compound	space group	case	theory	result
TiTaSiGe	#47	-2% biaxial strain in the (001) plane	DFT (PBE)	longest Ti–neighbour distance in the first coordination sphere 2.594 angstrom; (001) out-of-plane strain 2.068 %
TiWRu3Ni3	Pmm2	+4.5% biaxial strain in the (100) plane	DFT (PBE)	longest Ti–neighbour distance in the first coordination sphere 2.833 angstrom; (100) out-of-plane strain -5.862 %
Ti4FeS8	C2/m	at 2.5 GPa	DFT (r2SCAN)	longest Ti–neighbour distance in the first coordination sphere 2.448 angstrom; (V − V_0)/V_0 -2.864 %
ZrTiH2	#47	+1% biaxial strain in the (010) plane	DFT (PBE)	longest Ti–neighbour distance in the first coordination sphere 1.902 angstrom; (010) out-of-plane strain -0.819 %
TiSi	#65	-2% uniaxial strain along [001]	DFT (PBEsol)	longest Ti–neighbour distance in the first coordination sphere 2.791 angstrom; mean transverse normal strain 0.809 %
TiIr2NbO8	#65	-	DFT (r2SCAN)	longest Ti–neighbour distance in the first coordination sphere 1.998 angstrom
HfTi3O8	#12	-2% biaxial strain in the (100) plane	DFT (PBEsol)	longest Ti–neighbour distance in the first coordination sphere 2.019 angstrom; (100) out-of-plane strain 2.537 %
Ba3Ti2ZrO9	#65	-	DFT (r2SCAN)	longest Ti–neighbour distance in the first coordination sphere 2.045 angstrom
TiTa4VC4	#12	+2% biaxial strain in the (001) plane	DFT (PBEsol)	longest Ti–neighbour distance in the first coordination sphere 2.197 angstrom; (001) out-of-plane strain -1.172 %
HfZr2TiN4	Pmm2	+1.5% uniaxial strain along [100]	DFT (PBE)	longest Ti–neighbour distance in the first coordination sphere 2.253 angstrom; mean transverse normal strain -0.395 %
TiTaMo4	#38	+0.8% uniaxial strain along [001]	DFT (PBE)	longest Ti–neighbour distance in the first coordination sphere 3.213 angstrom; mean transverse normal strain -0.263 %
SrCaTiMnO6	#47	-	DFT (PBEsol)	longest Ti–neighbour distance in the first coordination sphere 1.930 angstrom
HfTiO4	#4	-0.5% uniaxial strain along [100]	DFT (PBE)	longest Ti–neighbour distance in the first coordination sphere 2.246 angstrom; mean transverse normal strain 0.120 %
TiTa	#65	-	DFT (PBEsol)	longest Ti–neighbour distance in the first coordination sphere 2.808 angstrom
perovskite CaTiO3	#62	+1% biaxial strain in the (001) plane	DFT (r2SCAN)	longest Ti–neighbour distance in the first coordination sphere 1.973 angstrom; (001) out-of-plane strain -0.770 %
TiV2NbO8	Cmm2	-2% uniaxial strain along [001]	DFT (PBEsol)	longest Ti–neighbour distance in the first coordination sphere 1.983 angstrom; mean transverse normal strain 0.608 %